Calculated properties

| formula | system | functional | remark | activation barrier from the separately adsorbed reactants [eV] |
|---|---|---|---|---|
| reaction Ru(C2H5)Cp(CO)2* + O* → Ru(cyclo[CCHCHCHCH])(C2H5)(CO)2* + OH* on Ru(0001) precovered with 5.0 O per nm² | cell cross-section 1.59 nm^2 | optB88-vdW//rev-vdW-DF2 | the same calculation in rev-vdW-DF2 missed its lab check on clean surfaces' barriers | 0.98 |
| HCOOH* + Cl* → HCOO* + HCl* step on the (110) surface of Mo | - | optB88-vdW//rev-vdW-DF2 | the same calculation in rev-vdW-DF2 missed its lab check | 1.41 |